| Crystal | Case | Theory | Remark | Result |
|---|---|---|---|---|
| Si transport along the coincidence interface of Cu(111) with β-Si3N4(0001) | 9:1 lattice match, 0° rotation, strains of -0.3% and -0.3% in Si3N4 | RPBE | the same calculation in r2SCAN missed its lab check; an idealized interface | energy of substitutional Si relative to the lowest-energy Si configuration there 0.00 eV; energy of the Si–vacancy pair on the Cu lattice sites above the Si ground-state configuration there 0.34 eV; ΔE of the Si interstitial or interstitialcy vs. the most stable Si configuration there 0.32 eV |
| pseudomorphic Al0.25Ga0.75N on GaN(0001) | Al atom (bonded to 3 N at 1.86 Å; 2.1 Å from the defect's centre; 4.0 Å into the Al0.25Ga0.75N from the interface at the Ga face (0001) of GaN) at an N vacancy (charge +1; 6.1 Å into the Al0.25Ga0.75N from the interface at the Ga face (0001) of GaN) in a stack | r2SCAN ΔSCF on HSE06 geometries | atoms' shifts narrowly missed their lab check; one small model of the interface; the alloy is an ordered stand-in; the frozen core made Al's shifts 12% off in test molecules | Al 2p BE shift (reference: mean line position inside defect-free Al0.25Ga0.75N) 0.81 eV |
| fluorinated α-Al2O3(0001) with 10.2×10¹⁴ F/cm² | ligand transfer F* + HI → I* + HF, which hands I to a top Al atom (originally bonded to 2 O and 2 F), 1.37 nm^2 surface supercell | r2SCAN+rVV10 | the starting site has a lower form | zero-point energy contribution to the activation energy from the adsorbed state -0.04 eV; change in zero-point energy from the separated reactants to the transition state 0.01 eV; change in zero-point energy on adsorption, before reaction 0.04 eV; zero-point energy correction to the reaction energy, from separated reactants to separated products 0.06 eV |
| cuprite (cuprous oxide) | N_O, N↑ − N↓ equivalent to 1 μB at q = 0 and 0 μB at q = -1 | HSE06 hybrid DFT | from an extrapolated curve; such barriers missed their lab check, and real ones can be far lower | ΔEb for hole capture, q = -1 (classical, from potential energy curves along the configuration coordinate) 1.14 eV |
| SiO2(101) (α-cristobalite, 4.9 single silanols/nm²) | reaction O-Hf(C5H5)(NMe2)2* + O → O-HfO(C5H5)(NMe2)* + NMe2 (ligand's substitution by a radical; following O-H* + HfCp(NMe2)3 → O-Hf(C5H5)(NMe2)2* + HNMe2; the grafted Hf is bonded to one O of the surface), slab area 1.63 nm² per cell | r2SCAN+rVV10 | - | outward dipole of the supercell after the reaction and removal of any gaseous by-product, minus that of the pre-reaction surface 0.49 e Å |
| 4H-silicon carbide | S_C–S_C pair, 4H polytype, charge +1, spin 1/2, on the hexagonal site of C and the quasi-cubic site of C, about Cs symmetry, nucleus: Si with 3 C at 1.84 to 1.86 Å and 1 S at 2.29 Å, with the most spin | DD-PBE0 on HSE06 geometries | the isotropic part lacks core polarization | ²⁹Si a_iso -73.7 MHz; anisotropic part b of the silicon-29 hyperfine interaction (where A∥ = a + 2b) -29.7 MHz |
| adsorbed AlH(CH3)2 on the Al/Cu-terminated (001) facet of the η2 phase of CuAl (lattice parameters a > c > b) | - | detailed balance with unit sticking on r2SCAN+rVV10//rev-vdW-DF2 | the same calculation in rev-vdW-DF2 missed its lab check on binding energies | log10(kd/s⁻¹) for desorption at 200 °C -2.7; log10(kd/s⁻¹) for desorption at 300 °C 0.9; log10(kd/s⁻¹) for desorption at 400 °C 3.4 |
| C2H5(ads) → C2H4(ads) + H(ads) on Al-terminated Ni2Al3(10-11) | - | optB88-vdW//rev-vdW-DF2 | the same calculation in rev-vdW-DF2 missed its lab check | activation energy (Ea) relative to the adsorbed reactant state 1.23 eV |